Simulation summary

monoclinic zirconia (space group P2₁/c), (C_O + Hᵢ) complex, charge 0, spin 1/2, on the O site with 3 Zr at a mean 2.09 Å, about C1 symmetry, nucleus: Zr with 6 O at 2.04 to 2.29 Å and 1 C at 2.33 Å, 2.33 Å from the atom with the most spin; r2SCAN on HSE06 geometries (remark: this charge is never the stable one); quadrupole interaction constant eQV_zz/h for zirconium-91: -23.7 MHz; Voronoi spin population of the atom: 0.043 electrons
HfZrO4 (space group Pc), vacancy of O, polar orthorhombic phase, Hf and Zr in alternate (001) planes, charge -1, spin 1/2, on the O site with 2 Hf and 2 Zr at a mean 2.19 Å, about C1 symmetry, nucleus: Zr with 6 O at 2.10 to 2.42 Å, with the most spin; r2SCAN on HSE06 geometries (remark: not checked against measurements; the sign means little, as η is near 1); quadrupole interaction constant eQV_zz/h for zirconium-91: -16.9 MHz